LC-ωPBE-D3(BJ)/SMD//B3LYP-D4 run on the aqueous cleavage of the Si-O bond of SiF3-OAs(OH)2 (a cluster model of arsenic-doped oxide) by HF with H3O⁺, 3 further explicit waters, etchant at 1 mol/L, its parts already together, an alternative to the lowest path found, associative path (remark: this method missed its lab check) finished: Gibbs energy barrier at 25 °C (largest rise from the reactants or any minimum reached first) = 36.6 kJ/mol
rev-vdW-DF2 run on reaction Rh(C2H4)2(Cp)* + O* → Rh(cyclo[CCHCHCHCH])(C2H4)2* + OH* on Rh(211) (remark: this method missed its lab check) finished: activation barrier from the separately adsorbed reactants = 1.37 eV
DFT (r2SCAN) run on Cl at the coincidence interface of Ir(111) with β-Si3N4(0001), substituting on the most open Ir site, one solute atom per 1.60 nm², matched at 25:3 surface cells, rotated by 30°, Si3N4 strained by 3.2% and 3.2% (remark: not checked against measurements; an idealized interface, with no sites tried inside the Si3N4; the solute relaxes over 1 Å off that site) finished: segregation energy from a substitutional site in bulk Ir (negative if bound) = -3.64 eV
DD-PBE0 on HSE06 geometries run on 4H-SiC (space group P63mc), C on Si's site next to a vacancy of Si, 4H polytype, charge -1, spin 3/2, on the hexagonal site of Si and the quasi-cubic site of Si, about Cs symmetry, nucleus: Si with 4 C at 1.87 to 1.92 Å, 1.88 Å from the atom with the most spin, mean of 2 alike finished: net spin on the atom (in its Voronoi cell) = 0.008 electrons
DFT (r2SCAN) run on beta-Ga2O3, pair made of a C dopant on an O site and the H interstitial (C(O)–H(i)), defect charge -1, O site with CN = 3, host d(O–Ga) = 1.84–1.94 Å (remark: such values missed their lab check) finished: initial-state O 1s binding-energy shift from the perfect crystal (mean over 2 atoms 3.5 Å from the defect's centre) = -0.41 eV
optB88-vdW on rev-vdW-DF2 geometries run on bare Ta(110) substrate, ordered monolayer of the phosphonic acid C12H27O3P (R-PO(OH)2 → RPO3H* + ½ H2, R = dodecyl), surface density 5.21 molecules per nm², 2 in each cell (remark: this kind of calculation missed its lab check; such changes were mostly too negative; noisy by about 0.05 eV) finished: change in work function on coating = -2.69 eV
harmonic transition-state theory on RPBE//rev-vdW-DF2 run on surface reaction NH(ads) → H(ads) + N(ads) on Si-terminated t-WSi2(112), t = tetragonal (remark: the surface itself rearranges) finished: log10 of the forward rate constant in s⁻¹ (200 °C) = 1.4, log10 of the forward rate constant in s⁻¹ (300 °C) = 3.5, log10 of the forward rate constant in s⁻¹ (400 °C) = 4.9, log10 of the backward rate constant in s⁻¹ (300 °C, per site at unit coverages) = 0.9
LAK + Boltzmann transport with a constant mean free path run on 1T-Nb2CS2, r2SCAN-optimized geometry (remark: not checked against measurements; without dispersion, so weakly bound layers or chains may lie too far apart) finished: transverse orbital magnetoresistance Δρ/ρ (averaged over three axes, with field times mean free path at 100 T nm) = 1.6 %, transverse orbital magnetoresistance Δρ/ρ (averaged over three axes, with field times mean free path at 1000 T nm) = 56 %, longitudinal orbital magnetoresistance Δρ/ρ (averaged over three axes, with field times mean free path at 100 T nm) = 1.2 %, longitudinal orbital magnetoresistance Δρ/ρ (averaged over three axes, with field times mean free path at 1000 T nm) = 18 %
DFT (r2SCAN) run on amorphous indium gallium zinc oxide with an atomic ratio of In:Ga:Zn = 4:2:3, O atom (bonded to 1 In, 1 Ga and 1 Zn; to 2 In, 1 Ga and 1 Zn without the defect; 3.26 Å from the defect) at an O vacancy holding two H (charge 0; as two H on metals; the missing O was bonded to 4 In; nearest metals In at 2.1 Å, In at 2.2 Å, In at 2.6 Å, In at 2.6 Å and In at 3.3 Å) (remark: not checked against measurements; a learned potential made the glass; with the core hole its sign may differ) finished: initial-state O 1s binding-energy shift (relative to its element's mean in the defect-free film) = -0.04 eV, initial-state O 1s binding-energy shift (relative to the same atom without the defect) = -0.19 eV
B2GP-PLYP-D3(BJ)//ωB97X-D3(BJ) run on gas-phase dissociative electron attachment e⁻ + Pt(CO)2(CNMe) → Pt(CO)2⁻ + CNMe, CNMe: methyl isocyanide (remark: not checked against measurements) finished: thermochemical threshold energy at 0 K = 0.38 eV
LAK on r2SCAN geometries run on amorphous indium gallium zinc oxide with an atomic ratio of In:Ga:Zn = 2:1:1, Ga atom (bonded to 4 O; 3.95 Å from the defect) at an O vacancy (charge 0; the missing O was bonded to 2 In and 2 Zn; nearest metals Zn at 1.6 Å, In at 1.9 Å, In at 2.2 Å, Zn at 2.4 Å and In at 3.5 Å) (remark: such values missed their lab check; a learned potential made the glass; the sign means little, as η is near 1) finished: quadrupole coupling C_Q of ⁷¹Ga = 17.6 MHz
DFT (r2SCAN) run on amorphous In-Ga oxide (In:Ga = 1:1), In atom (neighbours O at 2.04, 2.05, 2.11 and 2.14 Å; nearest metal Ga at 3.35 Å; 4.82 Å from the defect) at an O vacancy (charge +1; the missing O was bonded to 3 Ga; nearest metals Ga at 1.9 Å, Ga at 2.1 Å, Ga at 2.3 Å, Ga at 3.3 Å and In at 3.4 Å) (remark: a learned potential made the glass; the structure isn't a minimum in HSE06; it may ionize in a larger cell; this form is never the stable one in HSE06) finished: net s spin on the atom (in its PAW sphere) = 0.005 electrons, net p spin on the atom (in its PAW sphere) = 0.002 electrons, net d spin on the atom (in its PAW sphere) = 0.001 electrons
r2SCAN+rVV10 run on α-cristobalite SiO2(101) surface with 4.9 single silanols/nm², etch step (*O)2Si(OH)2 + H2O(g) + NH3(g) → (*O)Si(OH)3 + *OH + NH3(g) (H2O breaking the Si-O back bond, with NH3 as the proton's relay; once the site has reacted with 1 H2O), lateral cell size: 1.63 nm² (remark: not checked against measurements) finished: co-adsorption energy of both molecules before reaction (negative if bound) = -1.38 eV, reaction energy (from the separated reactants to the separated products) = -0.14 eV, reaction energy (from the separated reactants to the separated products, at the best site found) = -0.38 eV, reaction energy (from the separated reactants to the adsorbed products, before desorption) = -0.91 eV
transition-state theory on r2SCAN+rVV10 run on clean tungsten (110) surface, reaction [C3H9O3Si]* + HfCl4 → Cl* + [C3H9O3Si]HfCl3* at a full inhibitor layer of trimethoxy(phenyl)silane (bound by SiPh(OMe)3 → SiC9H13O3* + ½ H2; 1.3 per nm²), 1.48 nm² supercell, gas pressure 10 Pa (remark: not checked against measurements; a lower path may exist; from a constrained structure, not a true saddle; the product can fall back, so it assumes a further step that takes 1 s; the top may be a constrained point on the way into the layer; with estimated vibrations) finished: log10 of the net rate per site in s⁻¹, ignoring competing reactions (150 °C) = 2.3, log10 of the net rate per site in s⁻¹, ignoring competing reactions (250 °C) = 1.9, log10 of the net rate per site in s⁻¹, ignoring competing reactions (350 °C) = 0.3
DFT-PBEsol run on monoclinic (P21/c) Hf0.5Zr0.5O2 with La on 6.25% of the cation sites and Ta on 6.25% of the cation sites, clamped to the polar phase's (001) plane at 0% biaxial strain, in its own lowest orientation, one quasi-random Hf14Zr14La2Ta2O64 cell (remark: not checked against measurements) finished: shortest edge of the pseudocubic cell = 5.072 Å, middle edge of the pseudocubic cell = 5.263 Å, longest edge of the pseudocubic cell = 5.297 Å
ωB97M-V//ωB97X-D3(BJ) run on gaseous BF2(py), name: difluoro(pyridine)boron (remark: not checked against measurements) finished: adiabatic ionization energy = 5.96 eV